First-principles data

CuKLi2O2 [I4/mmm] was studied in SOGGA, where its ΔH_f equals -1.3 eV/atom. AgHf [P21/m] was studied in optB86b-vdW (remark: doubtful: it includes the strain energy of another functional's geometry), where its ΔH_f equals 0.1 eV/atom.